Simulation summary

| Formula | Symmetry | System | experimental value | Method | Calculated VBM–CBM gap [eV] |
|---|---|---|---|---|---|
| VMo3Se8 | P-6m2 | - | - | HSE06+D3(BJ) | 0.33 |
| Bi2GeO5 | Cmc21 | biaxial ε∥ = -3%, (001) plane | Bi2GeO5 (orthorhombic, Cmc21): optical gap 3.35 eV (powder, nanostructure, from absorption edge near 370 nm, nanosheet microflowers, UV-vis diffuse reflectance) | HSE06 | 3.52 |